Within r²SCAN+rVV10, the (010) surface of InGaPAs in Pmm2 (slab thickness = 18.3 Å) (remark: doubtful: it includes the strain energy of another functional's geometry) is found to have a surface energy σ of 0.8 J m⁻².
The (010) surface of NbCrTe5 in P21/m (7.6 Å film) was studied in PET-OMat-S (machine-learned potential), where its surface energy σ equals 0.5 J m⁻².
Within HSE06, the (001) surface of TaCo2B4 in Immm (slab thickness = 6.2 Å) (remark: doubtful: it includes the strain energy of another functional's geometry) is found to have a surface energy σ of 3.1 J m⁻².
Within PET-MAD-S 1.6 (machine-learned potential), the (100) surface of Ir2Sn3 in C2/c (slab thickness = 9.9 Å) is found to have a surface energy σ of 1.2 J m⁻².